compound; case; method; remark; result
hydroxylated monoclinic HfO2(001) surface (7.6 bridging OH/nm²); "surface O atom (bonded to 2 Hf, and to Hf of the adsorbate; accepting an H bond from O; 0.2 Å below the adsorbate-free surface's top heavy atom) beside intact adsorbed Hf(NMe2)4, adsorbate coverage of 0.95 per nm²"; r²SCAN ΔSCF on r²SCAN+rVV10 geometries; "its lab check passed, but had no case like this; at best metastable, as a reacted form is lower"; "core-level O 1s binding energy (from the vacuum level of the adsorbate-free surface, calibrated to one measured line) 535.28 eV; core-level O 1s binding-energy shift (relative to the substrate's own line) -0.02 eV; initial-state part of the O 1s shift (relative to the substrate's own line) -0.05 eV; final-state (screening) part of the O 1s shift (relative to the substrate's own line) 0.03 eV"
Al2O3 (amorphous, 7.2 surface OH per nm²); "surface O atom (bonded to H and 2 Al, and to Hf of the adsorbate; donating an H bond to O; 1.3 Å below the adsorbate-free surface's top heavy atom) beside intact adsorbed Hf(OiPr)4, adsorbate coverage of 0.45 per nm²"; HSE06 ΔSCF on r²SCAN+rVV10 geometries; "its lab check passed, but had no case like this; one small patch, and a learned potential made the glass; the surface is metastable, as it has a lower form"; "core-level O 1s binding energy (from the vacuum level of the adsorbate-free surface, calibrated to one measured line) 537.11 eV; core-level O 1s binding-energy shift (relative to the substrate's own line) 1.12 eV"